Calculated properties

Calculations on Sr2MgZn4Ge3 (P-4m2) with DFT-r2SCAN yield a reflectance at 450 nm of 51 %, a reflectance at 550 nm of 51 %, a reflectance at 633 nm of 52 % and a reflectance at 650 nm of 52 %.
With DFT-r2SCAN, we obtain for CrNi (P4/mmm) a ΔEf of 0.0 eV/atom.
With DFT-r2SCAN, we obtain for Ca4AgAuN2 (Amm2) a shear modulus of 35.0 GPa, a Young's modulus E of 87.9 GPa, a transverse contraction ratio of 0.26, a density of 5.15 g/cm^3, a bulk modulus of 60.2 GPa and a universal elastic anisotropy (AU) of 0.12.
With DFT-r2SCAN, we obtain for Np2Tc3Si4 (P21/c) a Np 6d contribution to N(EF) in states per eV per Np atom of 0.29, a Np 5f contribution to N(EF) in states per eV per Np atom of 0.77, a Tc 4d contribution to N(EF) in states per eV per Tc atom of 0.68 and a Si 3p contribution to N(EF) in states per eV per Si atom of 0.13.